Computed values

PBEsol predicts that Mo$_{4}$Ru$_{5}$Rh$_{3}$Co$_{4}$ (space group #42) has a mean separation ⟨d⟩ between rhodium and its 12 closest neighbors of 2.645 angstrom.